According to HISS+SOC, the (001) surface of BaTiO3 in C2/m (18.1 Å film) (remark: doubtful: it includes the strain energy of another functional's geometry) has a surface energy per unit area of 0.7 J/m2. According to SevenNet-0 (machine-learned potential), a (110)-oriented surface of Ba2EuReO6 in Fm-3m, no. 225 (film thickness 6.0 Å) (remark: not the ground state) has a surface energy per unit area of 0.6 J/m2. According to PBEsol, a (100)-oriented surface of RuRh2Pt in I-4m2, no. 119 (film thickness 3.8 Å) has a surface energy per unit area of 2.8 J/m2. At the MACE-MPA-0 (machine-learned potential) level, a (10-11)-oriented surface of Pd2AgSn4 in R-3m, no. 166 (film thickness 11.2 Å) shows a surface energy per unit area of 0.6 J/m2. At the GAM level, a (010)-oriented surface of In3GaPSb3 in Cm, no. 8 (film thickness 6.6 Å) (remark: doubtful: it includes the strain energy of another functional's geometry) shows a surface energy per unit area of 0.4 J/m2. At the r2SCAN level, a (11-20)-oriented surface of K4PdAs2 in R-3m, no. 166 (film thickness 8.3 Å) shows a surface energy per unit area of 0.3 J/m2. According to optB86b-vdW, a (10-10)-oriented surface of CrIr5 in P-62m, no. 189 (film thickness 16.2 Å) (remark: doubtful: it includes the strain energy of another functional's geometry) has a surface energy per unit area of 3.7 J/m2. According to HSE06, a (110)-oriented surface of Sc3HfCu2 in P4mm, no. 99 (film thickness 9.0 Å) (remark: doubtful: it includes the strain energy of another functional's geometry) has a surface energy per unit area of 1.3 J/m2. At the PET-OMat-S+D3(BJ) (machine-learned potential) level, a (11-20)-oriented surface of HgZn4SeTe4 in R3m, no. 160 (film thickness 8.6 Å) shows a surface energy per unit area of 0.4 J/m2. According to PBEsol, a (11-20)-oriented surface of Ti10Sn7 in P-31m, no. 162 (film thickness 8.1 Å) has a surface energy per unit area of 1.8 J/m2. At the PBEsol level, a (101)-oriented surface of Ca2Rh in I4/mcm, no. 140 (film thickness 4.6 Å) shows a surface energy per unit area of 0.7 J/m2. At the r2SCAN level, the (100) surface of Pd7GaAs2 in I4/mmm (5.9 Å film) shows a surface energy per unit area of 1.2 J/m2. According to HSE06, a (100)-oriented surface of Mn4RhCo3 in I4/mmm, no. 139 (film thickness 8.1 Å) (remark: doubtful: it includes the strain energy of another functional's geometry) has a surface energy per unit area of 1.3 J/m2. According to rigid-ion Morse (force field), the (001) surface of SnO2 in Pnma (16.9 Å film) has a surface energy per unit area of 1.3 J/m2. According to SevenNet-0+D3(BJ) (machine-learned potential), a (010)-oriented surface of Sr2CdTeO6 in C2/m, no. 12 (film thickness 5.7 Å) has a surface energy per unit area of 1.1 J/m2. According to rigid-ion Morse (force field), a (100)-oriented surface of Ca2SnO4 in Pbam, no. 55 (film thickness 5.7 Å) has a surface energy per unit area of 1.7 J/m2. According to LDA, a (001)-oriented surface of CsTl2NbTe4 in I-42m, no. 121 (film thickness 4.5 Å) (remark: doubtful: it includes the strain energy of another functional's geometry) has a surface energy per unit area of 0.2 J/m2. At the PET-MAD-S 1.6 (machine-learned potential) level, the (110) surface of BSi2As in I-42d (5.4 Å film) shows a surface energy per unit area of 1.5 J/m2. At the r2SCAN level, a (001)-oriented surface of Ca4LaSe5 in I4/mmm, no. 139 (film thickness 14.8 Å) shows a surface energy per unit area of 0.5 J/m2. At the r2SCAN level, a (10-10)-oriented surface of Mo2GaC MAX phase in P63/mmc, no. 194 (film thickness 13.1 Å) shows a surface energy per unit area of 2.7 J/m2. At the LDA level, a (100)-oriented surface of Au2AgIn in I-4m2, no. 119 (film thickness 10.2 Å) (remark: doubtful: it includes the strain energy of another functional's geometry) shows a surface energy per unit area of 1.2 J/m2. According to r2SCAN, a (110)-oriented surface of Rb2PdF3Br in Amm2, no. 38 (film thickness 9.0 Å) (remark: doubtful: the cells may differ in a second way, such as a distortion that only some of them made, so their differences needn't come from the stated change) has a surface energy per unit area of 0.3 J/m2. According to HSE06, the (100) surface of Y2Pd2Au in P4/mbm (3.7 Å film) (remark: doubtful: it includes the strain energy of another functional's geometry) has a surface energy per unit area of 1.3 J/m2. At the SevenNet-0 (machine-learned potential) level, a (10-10)-oriented surface of Sc2Fe3Si in P63/mmc, no. 194 (film thickness 4.2 Å) shows a surface energy per unit area of 1.7 J/m2.